[PBEsol] NbCrTe5 [P21/m], (100) surface, 8.8 Å film: density of states within about 0.2 eV of the Fermi energy = 0.683 states/eV per atom, electron spin polarization in an energy window around EF = 44.99 %, maximum atom-resolved spin moment = 2.343 Bohr magnetons